## bare W(110), reaction [C8H17S]* + HfCl4 → Cl* + [C8H17S]HfCl3* at a full inhibitor layer of 1-octanethiol (bound by OctSH → C8H17S* + ½ H2; 6.1 per nm²), less one molecule per cell,, 1.48 nm² cell
optB88-vdW//r2SCAN+rVV10 results
remark: not checked against measurements; the top may be a constrained point on the way into the layer
TS energy relative to separated reactants: 0.89 eV

## clean TiN(100), reaction [C6H6N]* + Mo(MeCp)(CO)2(NO) → [C6H6N]Mo(MeCp)(CO)(NO)* + CO (Mo(MeCp)(CO)2(NO) = dicarbonyl(methylcyclopentadienyl)(nitrosyl)molybdenum) at a full inhibitor layer of aniline (bound by aniline → C6H6N* + ½ H2; 4.5 per nm²), less one molecule per cell,, 1.78 nm² surface unit cell, gas-phase pressure of 10 Pa
transition-state theory on r2SCAN+rVV10 results
remark: not checked against measurements; from a constrained structure, not a true saddle; its electronic state is in doubt; with estimated vibrations
log10(net TOF / s⁻¹) at 150 °C, without competing reactions: -12.9
log10(net TOF / s⁻¹) at 250 °C, without competing reactions: -11.1
log10(net TOF / s⁻¹) at 350 °C, without competing reactions: -9.9

## amorphous HfO₂ surface with an OH density of 6.7 nm⁻², reaction O-[C3H9Si]* + LaCp3 → O-La(C5H5)2* + [C3H9Si]C5H5 (LaCp3 = tris(cyclopentadienyl)lanthanum) at a full inhibitor layer of (dimethylamino)trimethylsilane (bound by SiMe3(NMe2) + H* → SiC3H9* + C2H7N; 2.5 per nm²), 1.19 nm² supercell
r2SCAN+rVV10 results
remark: one patch of a glass that a learned potential made
reacting Si···C separation at the transition state: 2.12 Å
reacting La···O separation at the transition state: 2.56 Å
reacting Si···O separation at the transition state: 2.18 Å
shortest of 5 reacting La–C distances in the TS geometry: 2.89 Å
longest reacting La–C distance at the TS (of 5): 3.07 Å

## bare Ru(0001), tris(acetylacetonato)ruthenium adsorbed on a full inhibitor layer of butanethiol (bound by BuSH → C4H9S* + ½ H2; 5.7 per nm²), 1.57 nm² cell, gas at 10 Pa
transition-state theory on optB88-vdW//r2SCAN+rVV10 results
remark: not checked against measurements; with estimated vibrations
base-10 logarithm of the equilibrium fractional coverage of the intact adsorbate at 250 °C, without reactions: -6.6

## amorphous SiO₂ surface with an OH density of 4.1 nm⁻², reaction O-[C10H23Si]* + MoCl5 → O-MoCl4* + [C10H23Si]Cl at a full inhibitor layer of (dimethylamino)dimethyl(octyl)silane (bound by SiMe2(nOct)(NMe2) + H* → SiC10H23* + C2H7N; 2.8 per nm²), 1.45 nm² surface unit cell, gas-phase pressure of 10 Pa
transition-state theory on HSE06-D3(BJ)//r2SCAN+rVV10 results
remark: not checked against measurements; one patch of a glass that a learned potential made; the slab has a lower form; with estimated vibrations
Arrhenius activation energy of the reaction from the adsorbed state at 400 °C: 2.63 eV
common logarithm of the forward reaction rate coefficient (per second, from the adsorbed state) at 400 °C: -7.5
log10 of the backward rate constant (s⁻¹) at 400 °C: 4.5
log10 of the reaction probability at 400 °C: -17.8

## bare Cu(111), reaction Ru(EtCp)2 → C14H17Ru* + H* (by C-H scission; Ru(EtCp)2 = bis(ethylcyclopentadienyl)ruthenium) at a full inhibitor layer of (dimethylamino)dimethyl(octyl)silane (bound by SiMe2(nOct)(NMe2) → SiC12H28N* + ½ H2; 1.3 per nm²), 1.48 nm² cell, gas at 10 Pa
transition-state theory on r2SCAN+rVV10 results
remark: not checked against measurements; an unconfirmed saddle; assumes that the H is carried off; the inhibitors move aside, over an unknown barrier; with estimated vibrations
log10(net TOF / s⁻¹) at 150 °C, without competing reactions: -11.2
log10(net TOF / s⁻¹) at 250 °C, without competing reactions: -9.1
log10(net TOF / s⁻¹) at 350 °C, without competing reactions: -7.7